At the r2SCAN+rVV10 level, layered hexagonal AlN co-doped with 8.33 cat% Zn and 8.33 cat% Zr, held flat (clamped to the wurtzite phase's (0001) plane at -1% biaxial strain, one quasi-random Al40Zn4Zr4N48 cell) (remark: not checked against measurements) shows a cell length a of 3.133 Å and a cell length c of 4.611 Å. At the DFT (PBEsol) level, held-flat layered hexagonal Al₀.₇₅Sc₀.₂₅N with 6.25% O substituting on the anion sublattice and 2.08% charge-compensating vacancies on the cation sublattice (clamped to the wurtzite phase's (0001) plane at +1% biaxial strain, one quasi-random Al35Sc12N45O3 cell) (remark: not checked against measurements) shows a cell length a of 3.260 Å and a cell length c of 4.402 Å. According to DFT-LDA, rock salt ZnO with Li on 4.17% of the cation sites and compensating vacancies on 2.08% of the O sites (stress-free, one quasi-random Zn46Li2O47 cell) (remark: not checked against measurements) has a cell length a of 4.207 Å. According to r2SCAN+rVV10, layered hexagonal AlN co-doped with 16.7 cat% Mg and 16.7 cat% Ti, held flat (clamped to the wurtzite phase's (0001) plane at +2% biaxial strain, one quasi-random Al32Mg8Ti8N48 cell) (remark: not checked against measurements) has a cell length a of 3.249 Å and a cell length c of 4.319 Å. At the r2SCAN+rVV10 level, KTaO₃ perovskite ((111) film at -2% biaxial strain, space group R-3m, pseudocubic axes a ≤ b ≤ c) (remark: not checked against measurements) shows an a-axis length of 3.952 Å, a b-axis length of 3.952 Å, a unit-cell dimension c of 3.952 Å, a volume per f.u. of 61.65 Å3, an average inter-octahedral bond angle at the shared anions of 180.0 ° and a max(abs(α − 90°), abs(β − 90°), abs(γ − 90°)) of 1.4 °. At the DFT (r2SCAN) level, Mg-Sn codoped zincblende GaN with 8.33% and 8.33% of the cations replaced, respectively (stress-free, one quasi-random Ga40Mg4Sn4N48 cell) (remark: not checked against measurements) shows a cell length a of 4.551 Å. At the r2SCAN+rVV10 level, a rutile (100) TiO₂/HfO₂ SL (7 and 1 cation planes in turn, stress-free, space group P2/m, the ideal rutile cell's axes) (remark: not checked against measurements; the rutile cell can't hold a distortion that may lower it) shows an a-axis length of 4.613 Å, a b-axis length of 4.607 Å, a unit-cell dimension c of 2.990 Å and a volume per f.u. of 31.77 Å3. According to r2SCAN+rVV10, Al/V co-substituted anatase TiO₂ with 1 Al and 1 V on the Ti sublattice per 16 f.u. (lowest arrangement found, stress-free, space group Pm, the ideal anatase cell's axes a ≤ b) (remark: not checked against measurements) has an a-axis length of 3.760 Å, a b-axis length of 3.765 Å, a unit-cell dimension c of 9.477 Å, a volume per f.u. of 33.54 Å3 and a max(abs(α − 90°), abs(β − 90°), abs(γ − 90°)) of 0.2 °. At the DFT-LDA level, w-Zn₀.₆₇Mg₀.₃₃O with Na at 8.33% of the metal sites and charge-balancing vacancies at 4.17% of the O sites (stress-free, one quasi-random Zn28Mg16Na4O46 cell) (remark: not checked against measurements) shows a cell length a of 3.237 Å and a cell length c of 5.136 Å. According to DFT-LDA, Ruddlesden-Popper Ba4Hf3O10 ((001) film at 0% biaxial strain, space group I4/mmm, the ideal Ruddlesden-Popper cell's axes a ≤ b) (remark: not checked against measurements; its symmetry isn't settled) has an a-axis length of 4.125 Å, a b-axis length of 4.125 Å, a unit-cell dimension c of 29.694 Å, a volume per f.u. of 252.67 Å3 and an average inter-octahedral bond angle at the shared anions of 179.2 °. At the DFT (r2SCAN) level, layered hexagonal GaN co-doped with 25 cat% Mg and 25 cat% Ge, held flat (stress-free, one quasi-random Ga24Mg12Ge12N48 cell) (remark: not checked against measurements) shows a cell length a of 3.365 Å and a cell length c of 4.551 Å. According to DFT (r2SCAN), zinc blende Al0.67Sc0.33N with Hf on 4.17% of the cation sites and C on 4.17% of the anion sites (stress-free, one quasi-random Al30Sc16Hf2C2N46 cell) (remark: not checked against measurements) has a cell length a of 4.570 Å. At the optB88-vdW level, SnS₂ (P3̄m1, no. 164) (1T polytype) shows a cell length a of 3.710 Å and a cell length c of 5.908 Å. According to r2SCAN+rVV10, held-flat layered hexagonal AlN with 6.25% O substituting on the anion sublattice and 2.08% charge-compensating vacancies on the cation sublattice (clamped to the wurtzite phase's (0001) plane at -2% biaxial strain, Al47N45O3 cell) (remark: not checked against measurements) has a cell length a of 3.042 Å and a cell length c of 4.498 Å. At the DFT (r2SCAN) level, layered hexagonal GaN co-doped with 16.7 cat% Ca and 8.33 cat% Nb, held flat (stress-free, one quasi-random Ga36Ca8Nb4N48 cell) (remark: not checked against measurements) shows a cell length a of 3.463 Å and a cell length c of 4.671 Å. At the DFT-LDA level, perovskite CaTiO3 with 1 Sr for Ca and 1 Zr for Ti in 8 formula units (one quasi-random cell, stress-free, space group P1, pseudocubic axes a ≤ b ≤ c) (remark: not checked against measurements) shows an a-axis length of 3.795 Å, a b-axis length of 3.807 Å, a unit-cell dimension c of 3.813 Å and a volume per f.u. of 55.08 Å3. According to DFT (PBEsol), layered hexagonal AlN co-doped with 8.33 cat% Ca and 8.33 cat% Zr, held flat (clamped to the wurtzite phase's (0001) plane at +2% biaxial strain, one quasi-random Al40Ca4Zr4N48 cell) (remark: not checked against measurements) has a cell length a of 3.278 Å and a cell length c of 4.439 Å. According to DFT (PBEsol), layered hexagonal AlN co-doped with 4.17 cat% Ga and 4.17 cat% Lu, held flat (stress-free, one quasi-random Al44Ga2Lu2N48 cell) (remark: not checked against measurements) has a cell length a of 3.329 Å and a cell length c of 4.196 Å. At the DFT (r2SCAN) level, wurtzite GaN with 8.33% Be and 8.33% Hf on the cation sublattice (stress-free, one quasi-random Ga40Be4Hf4N48 cell) (remark: not checked against measurements) shows a cell length a of 3.192 Å and a cell length c of 5.158 Å. According to DFT (PBEsol), zinc blende Al0.67Sc0.33N with As on 8.33% of the anion sites (stress-free, one quasi-random Al32Sc16N44As4 cell) (remark: not checked against measurements) has a cell length a of 4.622 Å. According to r2SCAN+rVV10, the 180° domain wall on (10-10) in wurtzite Al0.500Zn0.250Hf0.250N (the zigzag inversion boundary IDB*, one random arrangement of 216 sites) has an a-axis lattice constant of the single-domain state of 3.272 Å and a lattice parameter c of a single domain of 5.073 Å. At the hybrid DFT (HSE06) level, the polar Pca2₁ phase of HfO₂ with 6.25 cat.% Ag and compensating vacancies on 4.69% of O sites (stress-free, one quasi-random Hf30Ag2O61 cell) (remark: not checked against measurements) shows a cell length a of 5.239 Å, a b-axis lattice constant of 5.043 Å and a cell length c of 5.099 Å. At the DFT (r2SCAN) level, rock salt AlN with Mg on 6.25% of the cation sites and W on 2.08% of the cation sites (stress-free, one quasi-random Al44Mg3WN48 cell) (remark: not checked against measurements) shows a cell length a of 4.065 Å. At the DFT (r2SCAN) level, Ge3N4 (P63/m) (β-Si3N4-type structure) shows a cell length a of 8.057 Å and a cell length c of 3.087 Å.